First-principles data

formula  space group  case  theory  remark  result
parallel-aligned 2L GaS under interlayer sliding from AbbA-BccB to AbbA-CaaC stacking  -  sites labeled bottom to top, uppercase for anions and lowercase for cations  LDA  not checked against measurements  line energy of a shear domain wall in the Frenkel-Kontorova model 0.717 eV/nm; tensile domain-wall energy per unit length in the FK model 1.162 eV/nm; tensile domain-wall width w from the Frenkel-Kontorova (FK) model 7.04 nm
a 4-layer stack of InSe in AbbA BccB CbbC AccA stacking  -  sites lettered from the bottom, anions in capitals  r2SCAN+rVV10  not checked against measurements  CBM weight on layer 1 from the bottom 19 %; CBM weight on layer 2 from the bottom 31 %; CBM weight on layer 3 from the bottom 31 %; CBM weight on layer 4 from the bottom 19 %
dissociation of adsorbed CHOH into adsorbed HCO and H on the Al/Ir-terminated IrAl(110) surface  -  -  harmonic transition-state theory on RPBE//rev-vdW-DF2  -  base-10 logarithm of the forward reaction rate constant in s⁻¹ at 200 °C 10.3; base-10 logarithm of the forward reaction rate constant in s⁻¹ at 300 °C 10.8; base-10 logarithm of the forward reaction rate constant in s⁻¹ at 400 °C 11.2; log₁₀(k_−1/s⁻¹), reverse step, per site with θ = 1 for each reacting adsorbate, T = 300 °C 5.1
reaction of Si(SiH3)2(OH)-SiH3 with H2O2/HCl in water (Si-Si bond oxidation, silicon cluster model)  -  microsolvated by 3 additional waters, 1 M etchant with its components preassociated, oxidation via a stepwise route  r2SCAN-D4/SMD//B3LYP-D4  this method missed its lab check  G(reactant complex) − G(separated reactants) at 25 °C 16.0 kJ mol⁻¹; ΔG_TS1 referenced to the separate reactants (Si–O bond making and H transfer, T = 25 °C) 89.2 kJ mol⁻¹; free energy ΔG of the reaction intermediate referenced to infinitely separated reactants (adduct, 25 °C) 80.7 kJ mol⁻¹; ΔG‡ of TS2 measured from the separated reactants at 25 °C (Si–O formation with Si–Si and O–O scission and 2 H transfers) 72.7 kJ mol⁻¹; ΔG_PC relative to isolated reactants (T = 25 °C) -501.3 kJ mol⁻¹
surface reaction chain-C6(ads) → CCCCC(ads) + C(ads) on the Si-terminated (111) surface of CoSi2  -  chain-C6: a chain of bare carbon atoms  r2SCAN+rVV10//rev-vdW-DF2  the same calculation in rev-vdW-DF2 missed its lab check; the surface itself rearranges  E_a from the adsorbed reactant 1.38 eV
bare Co(0001) slab  -  reaction [C6H5N]H* + CoCp2 → [C6H5N]Co(C5H5)* + CpH (CoCp2 = bis(cyclopentadienyl)cobalt) at a full inhibitor layer of aniline (bound by aniline → C6H6N* + ½ H2; 2.0 per nm²), A = 1.47 nm², P = 10 Pa  transition-state theory on r2SCAN+rVV10  not checked against measurements; a spectator ligand has slipped on or left its metal; with estimated vibrations  log10 of the prefactor of the reaction from the adsorbed state in s⁻¹ at 250 °C 11.2; log10 of the rate constant from the adsorbed state in s⁻¹ at 250 °C -4.1
α-quartz GeO2  -  Ge-site vacancy, charge -1, spin 1/2, about C1 symmetry, nucleus: O with 2 Ge at 1.73 to 1.91 Å, part of the defect, 3.87 Å from the atom with the most spin  DD-PBE0 on HSE06 geometries  this charge is never the stable one  isotropic hyperfine interaction with the oxygen-17 nucleus 0.05 MHz; anisotropic ¹⁷O hyperfine coupling constant b (A∥ = a + 2b) -0.16 MHz; C_Q(¹⁷O) -6.36 MHz; net spin within the atom's Voronoi cell 0.000 electrons
BCl2(AsH3)⁺ + Cl + 2e⁻ channel in electron ionization of gaseous BCl3(AsH3)  -  -  CCSD(T)//ωB97X-D3(BJ)  not checked against measurements  reaction threshold energy from thermochemistry at 0 K 10.55 eV
extra Ga atom in amorphous fluorosilicate glass (SiOF) with 7% F  -  in charge state +1, mean value across supercells  r2SCAN  the glass is a bond-switching model  Bader atomic charge of Ga at the migration starting point 0.91 e; N↑ − N↓ in the initial state of migration 0 μ_B; distance from Ga to its nearest atom at the start of migration 2.54 Å; deformation energy of the glass, initial site of the hop 0.28 eV
Ta_Mo + H adatom pair in a suspended 2H-MoSe2 monolayer  -  -  HSE06  the same atoms are lower as another defect; not checked against measurements  formation energy when neutral (from bcc Ta, H2 gas and bcc Mo) 0.10 eV
amorphous InZnO_x (In/Zn = 1/2)  -  O atom (bonded to 2 In and 1 Zn; to 3 In and 1 Zn without the defect; 3.18 Å from the defect) at an O vacancy holding one H (charge +1; as H on metal; the missing O was bonded to 3 In and 1 Zn; nearest metals Zn at 2.1 Å, In at 2.1 Å, In at 2.6 Å, In at 3.1 Å and In at 3.2 Å)  r2SCAN  such values missed their lab check; a learned potential made the glass  C_Q(¹⁷O) 4.42 MHz; η_Q 0.06
SiO2/Si0.5Ge0.5(001) stack (unstrained substrate)  -  Ge dangling bond (backed by two Si and one Ge) (charge -1; 0.3 Å into the Si0.5Ge0.5 from the interface; nearest its centre are Ge at 0.0 Å, Si at 2.4 Å and Si at 2.5 Å) in a stack  PBEsol on HSE06 geometries  atoms' shifts narrowly missed their lab check; one small model of the interface; the alloy is an ordered stand-in  defect-induced Si 2p BE shift without final-state effects (one atom 3.9 Å from the defect center, lower signed value of the 2 site types there) -0.42 eV; defect-induced chemical shift of the silicon 2p binding energy (initial state, one atom, higher-valued of 2 environments at 3.9 Å from the defect centre) -0.33 eV; defect-induced O 1s BE shift in the initial-state approximation (one atom, 4.1 Å from the defect center) -0.27 eV; defect-induced Si 2p BE shift without final-state effects (one atom 4.2 Å from the defect center, lower signed value of the 2 site types there) -0.36 eV; defect-induced chemical shift of the silicon 2p binding energy (initial state, one atom, higher-valued of 2 environments at 4.2 Å from the defect centre) -0.27 eV
rhombohedral LaAlO3  -  Ti interstitial  HSE06  a lower state may be missing; the guest may have taken a host atom's site; a further charge may be stable; this method missed its lab check  maximum stable charge state 4 e
H interstitial at the a-SiO2/a-InGaZnO4 interface, structural model 2  -  2.0 Å into a-SiO2 from interface 2, q = +1: 1 O neighbors, q = -1: 1 Ga + 1 In neighbors, E_F = E_VBM(a-InGaZnO4), H2 molecule reference  HISS  one site in one model; not checked against measurements  E_form(q = +1) -3.78 eV
*Mo(C6H6)2 → *Mo(C6H6) + *C6H6 on the Si-terminated (112) facet of tetragonal-phase MoSi2  -  -  RPBE//rev-vdW-DF2  the path may rise further; only an estimate, as no saddle converged  transition-state energy relative to the gas-phase reactant 2.18 eV
PtAl  #198  Al interstitial  PBEsol  the same calculation in r2SCAN missed its lab check on diffusion in compounds; its lowest form is Al on Pt's site plus Pt interstitial  migration energy barrier 0.49 eV; activation enthalpy of diffusion, ΔH_f + ΔH_m, at stoichiometry and 300 °C 5.14 eV; migration energy referenced to the lowest-energy metastable state on the migration path 0.04 eV
SiC  P63mc  Frank partial of vacancy type, 4H polytype, Burgers vector 1/4[0001], line along ⟨11-20⟩, fault plane (0001), lowest core structure found, dipole array with cores 16 Å apart  HSE06 on r2SCAN geometries  not checked against measurements; a split core, whose energy depends on the cell  total energy per unit length of dislocation line, E_core + E_el + E_SF, C/Si core average 2.451 eV/Å
reversible dissociation of C4H6O4(aq) to C4H5O4⁻(aq) and H⁺(aq)  -  ligand, in any protonation state: succinate  ωB97M-V/SMD//B3LYP-D4 with no outer waters and a literature proton hydration energy  this method missed its lab check; the method's mean absolute error on like measurements is 3.0 log units  pK_a at 25 °C 5.8; standard-state reaction Gibbs free energy (25 °C) 33.1 kJ mol⁻¹
the aqueous cleavage of the Sn-O bond of Sn(OH)3-OSn(OH)3 (a cluster model of SnO2) by H2O2 (keeping its O-O bond)  -  3 further explicit waters, etchant at 1 mol/L, a path on which the metal first binds the new group  LC-ωPBE-D3(BJ)/SMD//B3LYP-D4  this method missed its lab check; includes the metal's uptake of water; the metal may hold too few waters; forms with a further bridge, which can be much lower, were left out  ΔG_PC relative to isolated reactants (T = 25 °C) -25.5 kJ mol⁻¹
c-BN  -  Al interstitial  DD-RSH-CAM  a lower state may be missing; the guest may have taken a host atom's site; a further charge may be stable; this method missed its lab check  maximum stable charge state 3 e; lowest thermodynamically stable charge state -1 e
Σ25 (710)[001] symmetric tilt grain boundary in bcc Mo  -  -  LAK + Landauer transport  the same calculation in r2SCAN missed its lab check  Sharvin-corrected specific resistance 0.487 fΩ m²; ⟨R⟩, average electron reflection probability 36.7 %; ballistic Landauer conductance per unit area 0.7544 ×10¹⁵ S/m²
SiH2F2* dissociation to SiHF2* + H* at the (211) surface of iridium  -  -  harmonic transition-state theory on rev-vdW-DF2  this method missed its lab check on barriers; it probably has a faster way to split; the saddle is mainly another motion than the bond's breaking  base-10 logarithm of the forward reaction rate constant in s⁻¹ at 200 °C 11.6; base-10 logarithm of the forward reaction rate constant in s⁻¹ at 300 °C 11.7; base-10 logarithm of the forward reaction rate constant in s⁻¹ at 400 °C 11.8; log₁₀(k_−1/s⁻¹), reverse step, per site with θ = 1 for each reacting adsorbate, T = 300 °C -3.9; log10 of the probability of reaction per surface impingement from the gas at 300 °C -0.9
amorphous InGaZnO4 (cooled at 270 K/ps)  -  O atom (bonded to 2 In and 2 Ga; 2.87 Å from the defect) at an O vacancy holding one H (charge +1; as H on metal; the missing O was bonded to 1 In and 2 Zn; nearest metals Zn at 1.8 Å, In at 2.2 Å, Zn at 2.3 Å, In at 2.8 Å and Ga at 3.1 Å)  HSE06 on r2SCAN geometries  such values missed their lab check; a learned potential made the glass; includes a lasting rearrangement of the glass  C_Q(¹⁷O) 3.81 MHz
amorphous InZnO_x (In/Zn = 1/5)  -  Zn atom (bonded to 5 O at 1.97 to 2.40 Å), sample 2, generated by quenching, no defect introduced  r2SCAN with semicore states  such values missed their lab check; a learned potential made the glass  C_Q(⁶⁷Zn) 10.1 MHz